Calculated properties

PET-OMat-S (machine-learned potential) run on Pb4SSeTe2 (Fmmm) finished: G_H = 20.16 GPa, aggregate Young's modulus Y (VRH) = 52.32 GPa, largest normal-mode wavenumber at the simulation cell's Brillouin-zone center = 155.5 cm^-1, total energy with respect to the Pmm2-ordered phase = -1.118 meV per atom
r²SCAN run on hexagonal NaScF4 (P-6, #174), +2% biaxial strain parallel to (11-20), zero out-of-plane strain finished: mean nearest-neighbour distance = 2.196 Å, shortest bond length from F to its first coordination sphere = 2.142 Å, largest F–ligand distance in the first coordination shell = 2.752 Å